| crystal | symmetry | case | method | remark | result |
|---|---|---|---|---|---|
| monoclinic zirconium(IV) oxide | P21/c | Sc_Zr–Ti_Zr, charge 0, spin 1/2, about C1 symmetry, nucleus: Zr with 7 O at 2.04 to 2.26 Å, 2.18 Å from the atom with the most spin | PBEsol on HSE06 geometries | a lower, rearranged state exists | quadrupole coupling eQVzz/h of ⁹¹Zr 10.7 MHz; net spin on the atom (in its Voronoi cell) -0.011 electrons |
| ordered Hf0.5Zr0.5O2 | Pc | F_O–Y_Zr, polar orthorhombic phase, Hf and Zr in alternate (001) planes, charge -1, spin 1/2, on the O site with 1 Hf and 2 Zr at a mean 2.11 Å, about C1 symmetry, nucleus: Zr with 6 O at 2.11 to 2.40 Å and 1 F at 2.19 Å, with the most spin | DFT-HSE06 | not checked against measurements; this charge is never the stable one | quadrupole coupling eQVzz/h of ⁹¹Zr 23.1 MHz; field-gradient asymmetry η 0.33 |